Simulation summary

Crystal & Space group & Case & Theory & Calculated electronic band gap [eV] \\
\hline
ScO2 & C2/m & +1.5% uniaxial strain along [100] & PBEsol & 3.39 \\